DFT results

Formula & Space group & Case & Method & Remark & Result \\
\hline
Sm2O2S & P-3m1 & - & PBEsol+U+SOC & - & theoretical E$_{g}$ 1.68 eV \\
ordered Sn$_{0.125}$Ge$_{0.5625}$Si$_{0.3125}$ & #8 & Ga$_{Ge}$ (site 2 of 9), 1/27 substitution & GGA-PBEsol & - & substitution energy E$_{sub}$ 0.03 eV \\
Cl$_{4}$CsCu$_{2}$Tl(100) surface & #23 & 11.1-Å-thick slab & r2SCAN meta-GGA & - & γ$_{surf}$ 0.10 J m⁻² \\
Au$_{5}$Co$_{3}$CuIn$_{6}$ & #157 & intermediate pair configuration & HISS & doubtful: it includes the strain energy of another functional's geometry & binding energy E$_{b}$ of the defect pair (negative for attraction) -0.872 eV \\